Calculated properties

At the r²SCAN-D4//ωB97X-D3(BJ) level, the gas-phase reaction VOCl3 + HCOOH → VO(HCOO)Cl2 + HCl (remark: the same calculation in ωB97M-V missed its lab check on transition metals' reaction enthalpies) shows a ΔH_rxn at 298 K of 18.8 kJ/mol.
According to DD-PBE0 on HSE06 geometries, the Si_{Ge}–V_{Ge} complex in rutile GeO2 (charge -2, spin 1, about C1 symmetry, nucleus: Ge with 6 O at 1.85 to 1.91 Å, 1.91 Å from the atom with the most spin) (remark: the isotropic part lacks core polarization) has an isotropic component of the germanium-73 hyperfine tensor of 5.76 MHz and an anisotropic ⁷³Ge hyperfine coupling constant b (A∥ = a + 2b) of -0.12 MHz.
According to optB86b-vdW on r²SCAN geometries, manganese diffusion via vacancies in Ti3SiC2 in P6_3/mmc (substitutional on the Si site, paired with V_Si) (remark: not checked against measurements; activation energies built on it missed their lab check) has an E_m in the (001) plane of 0.79 eV and a highest saddle-point energy for solute jumps, relative to the most stable solute–vacancy pair of 0.55 eV.
At the harmonic transition-state theory on optB88-vdW//rev-vdW-DF2 level, the reaction Si2H6* → SiH3SiH2* + H* on Si-terminated NbSi2(10-12) precovered with 6.5 Br per nm² (1.53 nm² cell) (remark: the same calculation in rev-vdW-DF2 missed its lab check on clean surfaces' barriers; the saddle has no imaginary mode on a rigid slab; the surface itself rearranges; any barrier to entering the layer is left out; DFT didn't follow the whole path) shows a log₁₀ of the reaction probability per gas-surface collision at 300 °C, without blocking by the layer of -7.9.
According to DFT (PBEsol), an isolated Ag adatom on strained Cu(111) (in-plane ε_xx = ε_yy = −1.5%) (remark: not checked against measurements) has an E_a for hopping along the fast-diffusion direction of 0.038 eV.
At the rev-vdW-DF2 level, Ru(dmbd)(CO)3 adsorbed on Ru(10-15) precovered with 11.8 H per nm² (1.69 nm² cell, dmbd: 2,3-dimethylbutadiene) (remark: an adsorbed state may be short-lived; it may split as it lands) shows a shortest ruthenium-ruthenium bond from adsorbate to surface of 2.69 Å, a nearest surface Ru distance from adsorbate C of 2.01 Å, a nearest surface Ru distance from adsorbate O of 2.24 Å, a max. C-C bond length (adsorbate) of 1.51 Å, a maximum Ru–C bond distance in the adsorbate of 2.25 Å and a maximum C–O bond distance in the adsorbate of 1.23 Å.
At the r2SCAN meta-GGA level, an O atom (bonded to 1 In and 2 Zn; 2.68 Å from the defect) at an O vacancy holding one H (charge -1; as H on metal; the missing O was bonded to 2 In and 2 Zn; nearest metals In at 1.7 Å, In at 2.1 Å, Zn at 2.3 Å, Zn at 2.3 Å and In at 3.2 Å) in amorphous In-Ga-Zn-O (In:Ga:Zn = 4:2:3) (remark: not checked against measurements; a learned potential made the glass; metals trap two of the electrons, and in HSE06 such forms are almost never as stable as charge +1; without the cell's charged background, about 0.2 eV higher per unit of positive charge; with the core hole its sign may differ) shows an O 1s binding energy shift without final-state effects, relative to the O average in the defect-free film of -0.72 eV and an initial-state contribution to the O 1s binding energy shift, referenced to the same atom with no defect present of -0.38 eV.
At the r2SCAN meta-GGA level, Si on La's site in hexagonal La2O3 in P-3m1 (charge +1, nearly C3v symmetry, local vibrational mode: the 2nd highest of 3, mostly of atoms other than the defect's Si) (remark: its lab check passed, but had no case like this) shows a harmonic wavenumber of 800 cm⁻¹ and a harmonic frequency with the defect's ²⁸Si replaced by ³⁰Si of 799 cm⁻¹.
According to r2SCAN meta-GGA, CdTe in F-43m ((100) biaxial tension, equal in-plane strains, zero out-of-plane normal stress) has a strain along the plane normal under 12% biaxial strain of -18.6 %, a strain along the plane normal under 14% biaxial strain of -21.8 %, a strain along the plane normal under 16% biaxial strain of -24.8 % and a strain along the plane normal under 18% biaxial strain of -27.3 %.
At the level of a mean-field microkinetic model on rev-vdW-DF2 (worse than guessing on published processes), thermal ALD of Ir on Ir(100) from Ir(MeCp)(chd), then NH3 (doses: 10 Pa for 2 s then 100 Pa for 10 s, with 5 s purges, chd: 1,3-cyclohexadiene) (remark: this model missed its lab check; depends on steps whose barriers are unknown; the precursor already loosens a ligand as it lands; the model has no sink for the precursor's carbon, so any that stays limits growth; rests on which adsorbates are assumed to crowd each other; the precursor may go on decomposing, so the real window may end far lower; near this end, the cycles swing, perhaps falsely, and their mean is taken) shows a bottom of the ALD process temperature window, scan of 50–400 °C of 375 °C.
According to RPBE//rev-vdW-DF2, the reaction AlCl* → Al* + Cl* on Al/Rh-terminated RhAl(110) precovered with 5.9 Cl per nm² (A = 1.01 nm²) (remark: any barrier to entering the layer is left out; only an estimate, as no saddle converged; the top lies below the separated reactants or products) has an E_TS − E(gas-phase reactant) of -0.11 eV.
At the RPBE level, interstitial N at the Σ5 (310)[001] symmetric tilt grain boundary in θ-CuAl2 (number of solute atoms per unit GB area = 1.1 nm⁻²) (remark: not checked against measurements; may include another fault beside the boundary) shows a most-stable-site segregation energy, bulk CuAl2 same-site reference, negative when bound of -0.17 eV.
According to r²SCAN+rVV10, a shorted MFM stack of CoAl(110)/o-ZrO2(001) (Pca21)/CoAl(110) (8 cation planes thick, CsCl-type CoAl strained to fit the film, abrupt single-domain model, polarization counted from cubic fluorite, polarized from bottom to top, with one O moved from the film's outermost layer into the electrode at the top interface, one per 80 Å², neutral cell, planes counted from the interface that the polarization points away from) (remark: not checked against measurements; the electrode is strained by up to 6.5%) has a mean net Bader charge on the cations of cation layer 1 of 2.54 e, a mean net Bader charge on the cations of cation layer 2 of 2.68 e, a mean net Bader charge on the cations of cation layer 3 of 2.68 e, a mean net Bader charge on the cations of cation layer 4 of 2.68 e, a mean net Bader charge on the cations of cation layer 5 of 2.68 e and a mean net Bader charge on the cations of cation layer 6 of 2.68 e.
According to DD-r²SCAN, Ag_{Zn} in sphalerite (ZnS) (total spin moment of 1 μB in the 0 charge state and 0 μB in the -1 charge state) (remark: such values missed their lab check) has an energy released on relaxing charge state 0 from the equilibrium geometry of charge state -1 to its own of 0.23 eV, a S_HR in charge state 0, from the geometry of charge state -1 of 10, an effective vibrational energy ħΩ of the charge 0 state along the 0/-1 configuration coordinate of 18 meV, an energy released on relaxing charge state -1 from the equilibrium geometry of charge state 0 to its own of 0.27 eV, a S_HR in charge state -1, from the geometry of charge state 0 of 11 and an effective vibrational energy ħΩ of the charge -1 state along the 0/-1 configuration coordinate of 21 meV.
According to a mean-field microkinetic model on rev-vdW-DF2 (worse than guessing on published processes), a three-step thermal ALD process for Mo2N with a MoF6 dose, a H2 dose and a NH3 dose, in that order, on Mo/N-terminated β-Mo2N(001) (doses: 10 Pa for 2 s then 100 Pa for 10 s then 100 Pa for 10 s, with 5 s purges) (remark: this model missed its lab check; the model lacks some of a nitride's states, so a lack of growth may be false; saturation is unsure, as dense layers rebuild the surface; no growth of Mo2N; that may be false, as this functional puts deposition too far uphill) has a net growth per cycle of molybdenum at a deposition temperature of 100 °C of 0.00 atoms/nm², a net growth per cycle of nitrogen at a deposition temperature of 100 °C of 0.00 atoms/nm², a net growth per cycle of molybdenum at a deposition temperature of 200 °C of 0.00 atoms/nm², a net growth per cycle of nitrogen at a deposition temperature of 200 °C of 0.00 atoms/nm², a net growth per cycle of molybdenum at a deposition temperature of 300 °C of 0.00 atoms/nm² and a net growth per cycle of nitrogen at a deposition temperature of 300 °C of 0.00 atoms/nm².
According to r²SCAN on r²SCAN+rVV10 geometries, an F atom (bonded to Xe; accepting an H bond from O) of intact adsorbed XeF2 on hydroxylated (001) surface of anatase TiO2 with 4.7 terminal OH groups per nm² (0.78 nm⁻² coverage) (remark: the real surface's full reconstruction is left out; at best metastable, as a reacted form is lower; less sure, as electrons probably drifted into a level that the hole pulls down) has a QTAIM charge of F in the presence of the core hole, including the hole's charge of 0.02 e and an adsorbate's uptake of Bader electrons in response to core ionisation (overstates the charge transfer) of 0.29.
According to PBEsol at r²SCAN's lattice, the Mg_{Ga}–Si_{Ga} complex in ZB GaAs (charge 0, Cs symmetry, local vibrational mode: the 3rd highest of 6) has a harmonic frequency calculated in the 64-atom host supercell with one k-point of 367 cm⁻¹.
At the r2SCAN meta-GGA level, an O atom (bonded to 1 In and 3 Zn at 1.93 to 2.12 Å) in a-InZnO (In:Zn = 1:1) (quenched, defect-free, sample ID 6) (remark: such values missed their lab check; a learned potential made the glass) shows an oxygen-17 quadrupolar coupling C_Q of -2.66 MHz and an asymmetry parameter η of the electric field gradient tensor of 0.49.
According to r²SCAN on r²SCAN+rVV10 geometries, the reaction Te-O + HF → Te-F + H-O of one molecule with one Te-O bond in non-crystalline TeO2 (one representative site, d(Te–O) = 1.99 Å, ∠Te–O–Te = 126°, attacked Te bound to 4 O, leaving O to 2 Te) (remark: the same calculation in r2SCAN+rVV10 missed its lab check on reaction energies; a learned potential made the glass; other bonds change too; the molecule splits at another bond first; the attacked bond doesn't fully break) has a ΔE_r with respect to the isolated gas molecule and the empty glass host (exothermic if < 0) of 0.63 eV.
At the r2SCAN meta-GGA level, the near-interface V_Ga-3H complex at Al2SiO5 on GaN(0001) (in the GaN, 3.5 Å away from interface 1 with Al2SiO5, gallium face (0001)) (remark: one site in one model; not checked against measurements) shows an E_bind(3 H) referenced to free atoms, positive for binding, q = 0 for both initial and final states of 14.00 eV and a dissociation energy into 3 free H atoms, Fermi level at the CBM of GaN of 11.28 eV.
At the optB88-vdW//rev-vdW-DF2 level, the reaction Ru(Me-amd)2(CO)* → Ru(Me-amd)(CO)* + Me-amd* on Al/Ru-terminated RuAl(110) (Me-amd: N,N'-dimethylacetamidinate) (remark: the same calculation in rev-vdW-DF2 missed its lab check) shows an activation energy (E_a) relative to the adsorbed reactant state of 0.55 eV.
At the LAK on r²SCAN geometries level, an O atom (bonded to 2 Ga and 1 Zn; 3.70 Å from the defect) at an O vacancy holding one H (charge +1; as H on metal; the missing O was bonded to 3 Ga; nearest metals Ga at 1.8 Å, Ga at 2.3 Å, Ga at 3.1 Å, Zn at 3.1 Å and Ga at 3.5 Å) in amorphous Ga-Zn oxide (Ga:Zn = 5:1) (remark: such values missed their lab check; a learned potential made the glass) shows an oxygen-17 quadrupolar coupling C_Q of 6.00 MHz.
At the HSE06 hybrid DFT level, an O vacancy with added H near the Si4O5N2/Si(001) interface (0.6 Å from interface 2 on the Si side) (remark: one site in one model; a nearby site is lower; a lower state of another sort isn't counted; not checked against measurements) shows a BE w.r.t. interstitial H at 5.5 Å into Si (BE > 0 if bound, E_F = E_VBM of Si) of 0.79 eV, a binding energy relative to interstitial H at a depth of 5.5 Å in the Si (positive if bound) with the Fermi level at Si midgap of 0.79 eV and an energy released on capture of an interstitial H atom from 5.5 Å inside the Si (E_C − E_F = 0 in Si) of 0.82 eV.
According to r²SCAN+rVV10, an I atom (in H2ISi; bonded to Si) of reacted SiH2I2 (split into H2ISi (on N) and I (with no bond to the surface)) on dimerized Si(100) (2×1) fully covered by NH2/H pairs, one per dimer, with the NH2 groups in line along one side of the row (0.85 nm⁻² coverage) (remark: other products may be lower) has a d_I-Si of 2.45 Å and a height along the surface normal, measured from the adsorbate-free slab's topmost heavy atom of 2.2 Å.
At the HSE06 on r²SCAN geometries level, an O atom (bonded to 4 In at 2.18 to 2.23 Å) in amorphous In-Ga-Zn-O (In:Ga:Zn = 3:2:1) (quenched, defect-free, sample ID 8) (remark: such values missed their lab check; a learned potential made the glass) shows an oxygen-17 quadrupolar coupling C_Q of -2.07 MHz.
At the HSE06 on r²SCAN geometries level, a Zn atom (bonded to 4 O at 1.93 to 2.00 Å) in amorphous In-Ga-Zn-O (In:Ga:Zn = 3:1:1) (quenched, defect-free, sample ID 6) (remark: such values missed their lab check; a learned potential made the glass) shows a ⁶⁷Zn NMR quadrupolar coupling parameter C_Q of -6.0 MHz.
According to r²SCAN on HSE06 geometries, Sr on Hf's site next to interstitial H in HfZrO4 in Pc (polar orthorhombic phase, Hf and Zr in alternate (001) planes, charge 0, spin 1/2, about C1 symmetry, nucleus: Sr with 8 O at 2.30 to 3.03 Å and 1 H at 2.81 Å, part of the defect, 2.32 Å from the atom with the most spin) (remark: this charge is never the stable one; the isotropic part lacks core polarization) has an isotropic ⁸⁷Sr hyperfine coupling constant of -25.2 MHz and a ⁸⁷Sr anisotropic hyperfine coupling b (A∥ = a + 2b) of -7.27 MHz.
At the PBEsol ΔSCF on r²SCAN+rVV10 geometries level, a surface Al atom (bonded to 9 Al, and to F of the adsorbate; 0.2 Å above the adsorbate-free surface's top heavy atom; one of 2 alike) beside the adsorbed product of the step WF5* → WF4* + F* (earlier: WF6 dissociates at its bond to F) on clean (111) surface of aluminum (0.91 nm⁻² coverage) (remark: its lab check passed, but had no case like this; not fully relaxed in its magnetic state; may be in another magnetic state; the product may have lower forms) shows a BE(Al 2p3/2) relative to the Fermi edge with single-line experimental calibration of 73.27 eV and a XPS chemical shift of Al 2p3/2 from the substrate component of 0.63 eV.
At the LAK on r²SCAN geometries level, a metal with a share of the trapped electrons at an O vacancy (charge 0) in amorphous In2O3 (a-In2O3) (remark: such values missed their lab check, which had only other elements; a learned potential made the glass; most sites may ionize in a larger cell; some sites aren't minima in HSE06; some sites include a lasting rearrangement of the glass) shows an average absolute ¹¹⁵In quadrupole coupling constant C_Q over 37 sites occupied by In of 209 MHz, a minimum magnitude of the ¹¹⁵In quadrupolar coupling constant C_Q over 37 In sites of 78 MHz, a max. absolute ¹¹⁵In QCC (C_Q, 37 In sites) of 456 MHz, a standard deviation (1σ) of the magnitude of the ¹¹⁵In quadrupolar coupling constant C_Q over 37 In sites of 81 MHz, a mean abs(C_Q) of ¹¹⁵In bonded to 3 O (5 sites) of 262 MHz and a mean abs(C_Q) of ¹¹⁵In bonded to 4 O (21 sites) of 218 MHz.
At the r²SCAN+rVV10 level, the band of the bend of OH bonded to Hf (2 modes per cell) at the reacting site before the step Hf-O-H* + Zr(NMe2)4 → Hf-O-Zr(NMe2)3* + HNMe2 (earlier: HfCl4 binds at O-H and loses Cl as HCl, then H2O replaces the grafted group's Cl with OH, releasing HCl (three times)) on (101)-oriented alpha-cristobalite SiO2 with 4.9 Q3 Si-OH surface sites per nm² (simulation cell of 1.6 nm²) (remark: not checked against measurements; less sure, as it couples to atoms that were held) shows an IR intensity per cell from the dynamic dipole normal to the surface of 7.5 km/mol.
At the RPBE level, Zn at the coincidence interface of Ru(0001) with Ti(0001) (one solute atom per 1.01 nm², matched at 16:13 surface cells, rotated by 13.9°, Ti strained by 2.2% and 2.2%) (remark: not checked against measurements; an idealized interface, with no sites tried inside the Ti) shows an E_seg at the most favorable segregation site, relative to a substitutional site in bulk Ru (negative if bound) of -0.51 eV.
At the DD-r²SCAN level, Ga on Si's site next to interstitial H in 4H-SiC in P63mc (in its lowest form at each charge) (remark: not checked against measurements) shows a relaxation volume in charge state 0 of 7.4 Å3, a strain derivative of the formation energy in charge state 0 under tensile biaxial strain in the (001) plane of -188 meV/%, a dE_f/dε for uniaxial stress ∥ [100] (ε > 0 in tension, q = 0, min. over orientations) of -110 meV/% and a maximum ∂E_form/∂ε over orientations, uniaxial tension along [100] with lateral relaxation, charge state 0 of -49 meV/%.